Crystal, Symmetry, Theory, Result
CoPt3O4, C2/c, r2SCAN+U, magnetic moment per atom 0.00 Bohr magnetons per atom
EuMoN2, R-3m, GGA-PBE, incompressibility 210 GPa
LaAuAl2Ge, I4mm, GGA-PBE, magnetic moment per atom 0.00 Bohr magnetons per atom
K3TlO3, P21/c, r²SCAN, ΔE_f -1.22 eV atom⁻¹